r2SCAN+rVV10 run on amorphous hydrogenated silicon with 10 at.% hydrogen content (simulated as H₁₂Si₁₀₈), one Ne atom, at one cell's lowest site, centred 2.24 Å from the nearest atom of the undisturbed glass, closest contact Ne to H 2.36 Å, at rest (remark: a learned potential made the glass) finished: atoms-in-molecules (AIM) charge on neon = -0.04 e, Δr_max of the host atoms = 0.12 Å, deformation energy of the glass = 0.01 eV
r2SCAN+rVV10 run on glassy TiO₂, one Ne atom, at one cell's bottleneck, in a ring of 4 Ti and 4 O atoms, centred 0.99 Å from the nearest atom of the undisturbed glass, closest contact Ne to O 2.19 Å, at the transition state (remark: a learned potential made the glass; bonds of the glass change) finished: atoms-in-molecules (AIM) charge on neon = -0.06 e, Δr_max of the host atoms = 1.20 Å, deformation energy of the glass = 1.06 eV
r2SCAN+rVV10 run on porous methylated silica glass (SiCOH) containing two CH3 groups per three Si (modeled by Si₂₇C₁₈O₄₅H₅₄), one Ne atom, at one cell's lowest site, centred 2.46 Å from the nearest atom of the undisturbed glass, closest contact Ne to H 2.54 Å, at rest (remark: the glass is a bond-switching model) finished: atoms-in-molecules (AIM) charge on neon = -0.01 e, Δr_max of the host atoms = 0.08 Å, deformation energy of the glass = 0.00 eV
r2SCAN+rVV10 run on amorphous SiO2, one Ne atom, at one cell's bottleneck, in a ring of 7 Si and 7 O atoms, centred 2.26 Å from the nearest atom of the undisturbed glass, closest contact Ne to O 2.43 Å, at the transition state (remark: a learned potential made the glass) finished: atoms-in-molecules (AIM) charge on neon = -0.03 e, Δr_max of the host atoms = 0.19 Å, deformation energy of the glass = 0.10 eV
r2SCAN+rVV10 run on trigonally bonded (sp²) a-BN, one Ne atom, at one cell's lowest site, centred 3.01 Å from the nearest atom of the undisturbed glass, closest contact Ne to B 3.07 Å, at rest (remark: the glass is a bond-switching model; bonds of the glass change; counted from a lower form of the glass) finished: atoms-in-molecules (AIM) charge on neon = -0.02 e, Δr_max of the host atoms = 1.51 Å, deformation energy of the glass = 0.00 eV
r2SCAN+rVV10 run on hydrogenated amorphous silicon carbonitride (a-SiCN:H, 39 at.% H, Si₃₆N₂₂C₂₈H₅₄ cell), one Ne atom, at one cell's lowest site, centred 2.41 Å from the nearest atom of the undisturbed glass, closest contact Ne to H 2.54 Å, at rest (remark: the glass is a bond-switching model) finished: atoms-in-molecules (AIM) charge on neon = -0.02 e, Δr_max of the host atoms = 0.20 Å, deformation energy of the glass = 0.01 eV